Simulation summary

calcium aluminum chromium fluoride Ca₂AlCrF₁₀ (space group #2), at 6 GPa by HSE03 -> maximum site-projected spin moment 2.851 Bohr magnetons
lithium magnesium iron oxide LiMgFeO₃ (space group #44), -1.5% uniaxial strain along [001] by LMBJ -> maximum site-projected spin moment 4.088 Bohr magnetons
GdOH (space group #166), on the lattice of AcOH by RS-DDH -> maximum site-projected spin moment 6.854 Bohr magnetons
HfTiV2Se2Te6 (space group P1) by HISS -> maximum site-projected spin moment 1.944 Bohr magnetons
Ca2MnSbO6 (space group C2/m), +1.2% shear strain between [001] and [010] by GGA-PBEsol (remark: not the ground state) -> maximum site-projected spin moment 3.261 Bohr magnetons, strain energy 0.429 meV atom⁻¹, shear component of the stress tensor 0.977 GPa
barium iridium oxide Ba₃IrO₆ (space group #12) by PBEsol+SOC -> maximum site-projected spin moment 1.204 Bohr magnetons, maximum absolute site-resolved orbital moment m_orb 0.113 Bohr magnetons
PbMoF6 (space group P312), -3% uniaxial strain along [0001] by sX-LDA -> maximum site-projected spin moment 1.802 Bohr magnetons
KLaRu2O6 (space group P4/mmm) by AM05 (remark: doubtful) -> maximum site-projected spin moment 0.058 Bohr magnetons
CrC (space group Fm-3m), -2% biaxial strain in the (001) plane by WC (remark: doubtful) -> maximum site-projected spin moment 0.000 Bohr magnetons
gadolinium oxide chloride (space group #129) by optB86b-vdW+U+SOC -> maximum site-projected spin moment 6.803 Bohr magnetons, maximum absolute site-resolved orbital moment m_orb 0.009 Bohr magnetons
barium iridium platinum oxide BaIrPtO₆ (space group #149), +1% biaxial strain in the (0001) plane by M06-SX -> maximum site-projected spin moment 1.606 Bohr magnetons
OsTlBr6 (space group R-3m) by HLE17 -> maximum site-projected spin moment 1.961 Bohr magnetons